Calculated properties

Within PET-OMat-S (machine-learned potential), SnGe3 (tin germanide) [P-4m2] is found to have a formation enthalpy of 0.04 eV per atom.
SrCu2P (strontium copper phosphide) [I-4m2] was studied in r2SCAN, where its formation enthalpy equals -0.47 eV per atom.
intermetallic HfAu3 [I4/mmm] was studied in r2SCAN+SOC, where its formation enthalpy equals -0.47 eV per atom.
Ga5NP3As [R3m] was studied in PBEsol, where its formation enthalpy equals -0.26 eV per atom.
Within r2SCAN+rVV10, BaSnN2 (barium tin nitride) [P4/nmm] is found to have a formation enthalpy of -0.45 eV per atom.
Within HSE06, InSn2Sb (indium tin antimonide) [R3m] is found to have a formation enthalpy of 0.13 eV per atom.
Within HSE06, LiPdP (lithium palladium phosphide) [F-43m] is found to have a formation enthalpy of -0.54 eV per atom.
Within PBEsol, Ca6Mg3CdAl2 [I4mm] is found to have a formation enthalpy of -0.17 eV per atom.
Within LDA, LaYW2N6 (lanthanum yttrium tungsten nitride) [Amm2] is found to have a formation enthalpy of -1.25 eV per atom.
Cu6Zn2N (copper zinc nitride) [Fm-3m] was studied in PBEsol, where its formation enthalpy equals 0.13 eV per atom.
Within HSE06, Pd2Ge (palladium germanide) [I4/mmm] (remark: doubtful: it includes the strain energy of another functional's geometry) is found to have a formation enthalpy of -0.60 eV per atom.
Cd2GeO4 [C2/m] was studied in r2SCAN+rVV10, where its formation enthalpy equals -1.47 eV per atom.
In4BiSb2Se [I-42m] was studied in HSE06, where its formation enthalpy equals -0.19 eV per atom.
LaHfAs (lanthanum hafnium arsenide) [P4/nmm] was studied in SCAN, where its formation enthalpy equals -1.00 eV per atom.
Within SCAN, FeCu3Si6N6 [P-31m] (remark: doubtful: it includes the strain energy of another functional's geometry) is found to have a formation enthalpy of 0.68 eV per atom.
Within HSE06, MnAuGa [P63/mmc] (remark: doubtful) is found to have a formation enthalpy of -0.31 eV per atom.
intermetallic CaTaIr2Al [I-4m2] was studied in HSE06, where its formation enthalpy equals -0.73 eV per atom.
PbLaLiSeTe2 [Cmcm] was studied in WC (remark: doubtful: it includes the strain energy of another functional's geometry), where its formation enthalpy equals -1.09 eV per atom.
intermetallic Ti2Pt [I4/mmm] was studied in PBEsol, where its formation enthalpy equals -0.72 eV per atom.
intermetallic Hf5Ag [P4/mmm] was studied in HSE06, where its formation enthalpy equals 0.02 eV per atom.
intermetallic Ca3YLu2Rh6 [Cmmm] was studied in r2SCAN+rVV10, where its formation enthalpy equals -0.67 eV per atom.
Within optB86b-vdW, intermetallic Ba2SrCaCd [P4/mmm] (remark: doubtful: it includes the strain energy of another functional's geometry) is found to have a formation enthalpy of 0.02 eV per atom.
Within GAM, intermetallic PtNiAl2 [Fm-3m] is found to have a formation enthalpy of -0.74 eV per atom.
RbSrCO3F [P-6m2] was studied in SevenNet-0+D3(BJ) (machine-learned potential), where its formation enthalpy equals -2.52 eV per atom.